Calculated properties

compound	space group	system	functional	remark	result
monoclinic HfO2	P21/c	N on O's site next to Sc on Hf's site	PBE0	N_O–Sc_Hf(+4) has rearranged away from the named sites	pairing energy ((N_O–Sc_Hf)^•••• formed from N_O^•••• + Sc_Hf^×, positive = bound) 1.85 eV
Li3MnN3Sr	R-3, No. 148	(0001) surface, outermost layer 3 Li, subsurface 3 N	r²SCAN	-	Δz of surface Li (positive away from the slab center) -0.03 Å